Calculated properties

* α-cristobalite SiO2(101) at a single-silanol coverage of 4.9 groups/nm², etch step (*O)2TiF2 + H2O(g) → (*O)TiF2(OH) + *OH (H2O breaking the Ti-O back bond; once the site has reacted with 1 HF; Ti in place of the reacting Si atom; the site also has a dative bond to *OH), 1.63 nm² surface cell: r2SCAN+rVV10 (remark: charges from the smooth valence density) total QTAIM charge of the gas-derived atoms with the reaction products adsorbed 0.18 e